compound  space group  functional  result
Y4GePS2  P2/m  r2SCAN  real dielectric function ε_1(633 nm) 5.0; Im(ε) at 633 nm 7.7
RuS3O9  Cc  r2SCAN  r2SCAN band gap without spin-orbit coupling 1.62 eV